Computed values

compound & space group & case & theory & remark & net magnetization [μB/atom] \\
\hline
Fe$_{2}$SrBa$_{3}$Se$_{9}$ & P3m1 & at a pressure of 3 GPa & HSE06 & not the ground state & 0.0 \\
Au$_{7}$V$_{5}$ & C2/m & - & PBEsol & - & 0.4 \\
NbV$_{2}$TiO$_{8}$ & P2/m & at a pressure of 7.5 GPa & WC & - & 0.2 \\
CdGdAsO & P4/nmm & under biaxial strain of -2.4% in the (001) plane, other dimensions fixed & HSE06 & - & 1.8 \\
DyHgPb & F-43m & - & MS-B86bl & - & 1.5 \\
CoSb2O6 & P-31m & - & LDA (VWN) & - & 0.3 \\
FeMo$_{3}$ & Pm$\bar{3}$n & same cell size and shape as V$_{3}$Fe & AM05 & - & 0.1 \\
NbVO$_{4}$ & Cmm2 & parallel (FM) spin order & LDA & - & 0.3 \\